Simulation summary

MEAM (force field) predicts that rock-salt TiN (Fm-3m) (+2% biaxial strain in the (110) plane) has an energy relative to the unstrained structure of 14.79 meV per atom and a half-trace of the in-plane stress tensor (compression negative) of 11.98 GPa.